Simulation summary

compound; symmetry; method; longitudinal sound velocity vl (polycrystalline average) [km/s]; shear-wave speed in the polycrystal [km/s]; elastic Debye temperature [K]
MgHgO2; R-3m; r²SCAN+rVV10, from the elastic constants; 4.27; 1.82; 158
YPtAs; P63/mmc; r²SCAN+rVV10, from the elastic constants; 4.43; 2.28; 280